Simulation summary

Compound  Symmetry  System  Method  Valence band maximum below the vacuum level [eV]
In4AlP2As3  C2  (100) surface, 9.4 Å film  PBE  4.29